Computed values

ZrPd5Zn in P4/mmm by HSE06 -> energy of formation -0.75 eV per atom
NaHg2GaS4 in P1 by r2SCAN (remark: doubtful: it includes the strain energy of another functional's geometry) -> energy of formation -0.67 eV per atom